According to hybrid DFT (HSE06), calcium magnesium nitride (CaMg$_{2}$N$_{2}$) (P$\bar{3}$m1, no. 164) has a V/N of 13 A^3/atom. At the r2SCAN, for the best-conducting or the mean polarisation level, Ca$_{9}$P (P$\bar{3}$m1, no. 164) shows a lowest plasmon energy for the electric field along the most conductive direction or averaged over directions of 3.74 eV. At the DFT (r2SCAN) level, Sb$_{3}$S$_{4}$Cl (C2/m, no. 12) shows an ion-clamped dielectric constant of 16.05. At the r2SCAN, of the electrons alone, at long wavelengths level, Cs4NaHf3H2F19 (P21/m) shows an index of refraction (n) of 1.468 and a Δn of 0.021. At the DFT (r2SCAN) level, Cd3UO6 (P21/c) (remark: without LO-TO splitting) shows a highest-frequency Γ mode without LO–TO splitting of 701 cm-1. According to DFT (r2SCAN), LiSn (Imma, no. 74) has a formation energy of -0.3 eV per atom. When LiSn (ζ) is measured, the formation enthalpy is -70.2 kJ/mol. At the the Bethe-Salpeter equation (on r2SCAN's bands) level, BPS4 (I222) shows a BSE binding energy of the lowest singlet exciton of 0.737 eV and a singlet–triplet energy gap ΔE$_{ST}$ of 234.5 meV. According to PBE with spin-orbit coupling, by independent particles and with the shift to HSE06's gap, at long wavelengths, Mg$_{2}$OsH$_{6}$ (R$\bar{3}$, no. 148) (gap: HSE06, wavelength: 532, thickness: 500) has an index of refraction n(λ → ∞) at the independent-particle level with spin-orbit effects of 2.24 and a Δn(ω→0) (IPA+SOC) of 0.000. According to DFT (r2SCAN), Nb$_{3}$Co$_{2}$B$_{6}$ (C2/m, no. 12) has a V/N of 9 A^3/atom. At the DFT-PBEsol level, HfTiOs2 (Fm-3m) shows an intrinsic (phonon-limited) resistivity along the easy transport direction at 300 K of 5.21 μΩ-cm, a maximum-to-minimum directional resistivity ratio of 1.00, a phonon contribution to the electrical resistivity at 77 K (Ziman formula) of 0.68 μΩ-cm, a temperature coefficient of resistivity (TCR) due to electron-phonon scattering at 300 K of 0.37 % per K, an electron momentum relaxation time at 300 K (Drude model) of 76.8 fs and a plasma frequency (PBEsol) of 3.49 eV. At the DFT (r2SCAN) level, Nb$_{4}$CuSn$_{2}$B (I4/mcm, no. 140) shows a v$_{F}$ (rms) of 3.28 10⁵ m/s. At the DFT-PBEsol level, K2Pb2S3 (I213) shows a formation energy of -0.8 eV per atom. According to DFT (r2SCAN), CaCu4Sn2 (I4/mcm) has a hyperbolic bandwidth of 0.00 eV, a CIELAB chroma C*$_{ab}$ of 1, a lightness L* of 78, a redness (a*) of 0.00, a b* value of -1 and a smallest principal plasma frequency ħω_p of 4.92 eV. According to hybrid DFT (HSE06), Zn2SiO4 (I-42m) has a theoretical minimum direct energy gap of 5.18 eV. As measured, Zn2SiO4 (willemite, R-3) has a band gap of 5.4 eV. According to DFT (r2SCAN), K2NiF4-type K$_{2}$MgF$_{4}$ has a formation energy of -3.4 eV per atom. At the hybrid DFT (HSE06) level, ScMoO$_{4}$ (P$\bar{1}$, no. 2) shows a theoretical minimum direct energy gap of 1.90 eV. At the r2SCAN+rVV10 level, lutetium monotelluride (LuTe) (P$\bar{6}$m2, no. 187) shows a magnetization M of 0.4 μB per atom. At the Boltzmann equation in PET-MAD, on a structure that the potential relaxed and DFT didn't level, Cu$_{2}$BeSiSe$_{4}$ (I$\bar{4}$, no. 82) (temperature: 300) shows an isotropic average of the lattice thermal conductivity κ$_{l}$ at 300 K from MLP-based BTE calculations of 5.88 W/m·K, a κ$_{ph}$ at 300 K along the most thermally conductive direction, from the BTE using a machine learning potential (MLP) of 6.13 W/m·K, a lattice thermal conductivity along the least conductive direction at 300 K (BTE, machine-learned potential) of 5.76 W/m·K, a max-to-min anisotropy ratio of the phonon thermal conductivity at 300 K from BTE calculations with a machine-learned force field of 1.07, an isotropic average of κ$_{l}$ at 300 K in the absence of isotopic disorder (MLFF-based Boltzmann transport calculation) of 5.94 W/m·K and a phonon ⟨Γ/ω⟩ at 300 K (MLIP, BTE) of 1.8 %. At the DFT (r2SCAN) level, K$_{3}$Cu$_{8}$Te$_{10}$ (Immm, no. 71) shows a frequency of the lowest-lying optical mode of -23 cm-1 and a highest Γ-point phonon frequency without LO–TO splitting of 190 cm-1. According to r2SCAN+rVV10, Hf2NCl2 (P-3m1) has a formation energy of -1.9 eV per atom. At the DFT (r2SCAN) level, Zr2RuRh (Fm-3m) shows a V/N of 17 A^3/atom. At the DFT (r2SCAN) level, In3OBr (R3m) shows a V/N of 28 A^3/atom. According to DFT (r2SCAN), Hf$_{3}$N (P6$_{3}$/mmc, no. 194) has a formation energy of -1.0 eV per atom. At the DFT (r2SCAN) level, LuScMg$_{3}$Cd$_{3}$ (Pmm2, no. 25) shows a magnetization M of 0.0 μB per atom.